Computed values

Crystal  Symmetry  Case  Method  Result
C5H3BrN2Se2  P1  at 4 GPa  r2SCAN+D3(BJ)-ATM  average electron effective mass 0.88 m₀
tetragonal GeTiO3  P4mm  at 4 GPa  SevenNet-l3i5 (machine-learned potential)  cell volume per atom 12.7 A^3/atom